DFT results

Q: What does RPBE give for S solute at a Σ27 [1$\bar{1}$0](115) symmetric tilt GB in FCC Cu (one solute atom per 1.00 nm²) (remark: only its sign in r2SCAN was checked against measurements; the fracture surfaces are metastable)?
A: The Rice-Wang embrittlement energy per solute atom, signed negative for embrittlers and positive for cohesion enhancers, solute at its lowest-energy site on either fracture surface is -2.20 eV.

Q: What does PBEsol give for Al-doped Σ11 (113)[1$\bar{1}$0] symmetric tilt grain boundary in fcc Rh (one solute atom per 0.84 nm²) (remark: only its sign in r2SCAN was checked against measurements)?
A: The Rice-Wang embrittlement energy per solute atom, signed negative for embrittlers and positive for cohesion enhancers, solute at its lowest-energy site on either fracture surface is -0.23 eV.